Simulation summary

Within r²SCAN+rVV10, a polar o-phase (Pca21) Hf0.5Zr0.5O2 (010) film with 4 layers of metal ions and vacuum on both sides (polar axis c, Hf and Zr in alternate planes, with 2 × (O replaced by 2 F) on each face per 27 Å² cell) (remark: not checked against measurements; it may have no barrier to the lower form; only metastable) is found to have a σ_surf along the 5.06 Å cell vector (tension-positive convention) of 0.08 N/m, a surface stress perpendicular to the 5.06 Å cell edge (tensile positive) of 1.23 N/m and a shear surface stress abs(f12) (axis 1 along the 5.06 Å lattice vector) of 0.85 N/m.